Compound & Case & Method & Remark & IR band intensity per simulation cell (electric field along the surface normal) [km/mol] \\
\hline
α-quartz SiO2(0001), bare and siloxane-reconstructed & band of the antisymmetric C-H stretch of CH3 bonded to N (the lower in wavenumber of 2 such; 2 modes per cell) at the reacting site after the step SiMe3(NMe2) → SiMe3* + NMe2*, cell covering 1.4 square nanometres & rev-vdW-DF2 & not checked against measurements; the product may have lower forms & 17 \\